Simulation summary

| Compound | System | Functional | Remark | Result |
|---|---|---|---|---|
| transition state of the gas-phase reaction HfCp2Cl2 + Si(NH2)4 → Hf(NH2)CpCl2 + Si(NH2)3(cyclo[CHCHCHCHCH]) | singlet path; second reactant: a molecular model of an amino group; surface modeled: silicon nitride | ωB97X-D3(BJ) | another of the model's groups binds in the highest saddle, which may lie too low | Hf···C separation in the bond undergoing cleavage 2.69 Å; Mayer bond order for the Hf-C bond being cleaved 0.34; Si···N separation in the bond undergoing cleavage 1.79 Å; Mayer bond order for the Si-N bond being cleaved 0.96; interatomic distance R(Hf-N) of the incipient bond 2.32 Å; MBO(Hf···N) for the bond being formed 0.56 |
| transition state of the gas-phase reaction Hf(CH3O)3Cp + SiH(OSiH3)3 → Hf(Si(OSiH3)3)(CH3O)3 + CpH | singlet path; second reactant: a molecular model of a hydride; surface modeled: silica | ωB97X-D3(BJ) | another of the model's groups binds in the highest saddle, which may lie too low | Hf···C separation in the bond undergoing cleavage 2.65 Å; Mayer bond order for the Hf-C bond being cleaved 0.72; H···Si separation in the bond undergoing cleavage 2.58 Å; Mayer bond order for the H-Si bond being cleaved 0.03; interatomic distance R(Hf-Si) of the incipient bond 2.75 Å; MBO(Hf···Si) for the bond being formed 0.83 |